First-principles data

[DFT-r2SCAN] ScCo2AlC (Cmcm): electron occupation of the 2p subshell per carbon atom = 3.3, E_F-referenced center of mass of the occupied C 2p partial DOS = -4.21 eV
[DFT-r2SCAN] BaH6F8 (P-62c): electron occupation of the 5p subshell per barium atom = 6.0, barycentre of the filled part of the Ba 5p band referenced to the valence band edge E_v = -7.88 eV, electron occupation of the 1s subshell per hydrogen atom = 0.3, barycentre of the filled part of the H 1s band referenced to the valence band edge E_v = -4.86 eV, electron occupation of the 2p subshell per fluorine atom = 5.7, barycentre of the filled part of the F 2p band referenced to the valence band edge E_v = -1.33 eV
[r2SCAN+rVV10] C10H8Cl3N3OS (P-1): electron occupation of the 2p subshell per carbon atom = 2.6, barycentre of the filled part of the C 2p band referenced to the valence band edge E_v = -5.84 eV, electron occupation of the 1s subshell per hydrogen atom = 0.7, barycentre of the filled part of the H 1s band referenced to the valence band edge E_v = -5.61 eV, electron occupation of the 2p subshell per oxygen atom = 4.3, barycentre of the filled part of the O 2p band referenced to the valence band edge E_v = -3.98 eV
[r2SCAN+rVV10] phosphammite ((NH4)2HPO4): electron occupation of the 2p subshell per oxygen atom = 5.1, barycentre of the filled part of the O 2p band referenced to the valence band edge E_v = -2.29 eV
[r2SCAN+rVV10] CuAl5Po8 (C2): electron occupation of the 3d subshell per copper atom = 9.8, barycentre of the filled part of the Cu 3d band referenced to the valence band edge E_v = -1.82 eV, electron occupation of the 3p subshell per aluminum atom = 1.8, barycentre of the filled part of the Al 3p band referenced to the valence band edge E_v = -4.57 eV, electron occupation of the 6p subshell per polonium atom = 4.3, barycentre of the filled part of the Po 6p band referenced to the valence band edge E_v = -2.84 eV
[r2SCAN+rVV10] C3H3O3N3 (C2/c): electron occupation of the 2p subshell per carbon atom = 1.8, barycentre of the filled part of the C 2p band referenced to the valence band edge E_v = -6.43 eV, electron occupation of the 1s subshell per hydrogen atom = 0.5, barycentre of the filled part of the H 1s band referenced to the valence band edge E_v = -7.54 eV, electron occupation of the 2p subshell per oxygen atom = 4.7, barycentre of the filled part of the O 2p band referenced to the valence band edge E_v = -2.44 eV
[DFT-r2SCAN] CrRh4AgGa2 (P4/mmm): electron occupation of the 4s subshell per gallium atom = 1.2, E_F-referenced center of mass of the occupied Ga 4s partial DOS = -7.08 eV, electron occupation of the 4p subshell per gallium atom = 2.2, E_F-referenced center of mass of the occupied Ga 4p partial DOS = -3.80 eV
[DFT-r2SCAN] TlBe2(BO3)F2 (R32): electron occupation of the 6s subshell per thallium atom = 1.8, barycentre of the filled part of the Tl 6s band referenced to the valence band edge E_v = -1.63 eV, electron occupation of the 6p subshell per thallium atom = 0.4, barycentre of the filled part of the Tl 6p band referenced to the valence band edge E_v = -2.72 eV, electron occupation of the 2p subshell per boron atom = 1.1, barycentre of the filled part of the B 2p band referenced to the valence band edge E_v = -4.65 eV
[r2SCAN+rVV10] K2AgI4 (P21/m): electron occupation of the 3p subshell per potassium atom = 6.0, E_F-referenced center of mass of the occupied K 3p partial DOS = -13.38 eV, electron occupation of the 4d subshell per silver atom = 9.9, E_F-referenced center of mass of the occupied Ag 4d partial DOS = -3.19 eV, electron occupation of the 5p subshell per iodine atom = 5.5, E_F-referenced center of mass of the occupied I 5p partial DOS = -1.90 eV
[DFT-r2SCAN] CeIn3 (Pm-3m): electron occupation of the 5p subshell per indium atom = 1.8, E_F-referenced center of mass of the occupied In 5p partial DOS = -2.58 eV
[DFT-r2SCAN] SrLa2H8 (Immm): electron occupation of the 5d subshell per lanthanum atom = 1.9, barycentre of the filled part of the La 5d band referenced to the valence band edge E_v = -2.74 eV, electron occupation of the 4f subshell per lanthanum atom = 0.2, barycentre of the filled part of the La 4f band referenced to the valence band edge E_v = -1.66 eV, electron occupation of the 1s subshell per hydrogen atom = 1.2, barycentre of the filled part of the H 1s band referenced to the valence band edge E_v = -2.57 eV
[DFT-r2SCAN] Ba2Ag5Ge3 (P-4m2): electron occupation of the 4p subshell per germanium atom = 3.1, E_F-referenced center of mass of the occupied Ge 4p partial DOS = -2.84 eV